Calculated properties

Compound & Space group & Case & Method & min. optical phonon freq. at Γ (imag. as negative) [cm⁻¹] \\
\hline
ZrTiBr8 & P2 & on the lattice of HfZrBr8 & rVV10 & 27.93 \\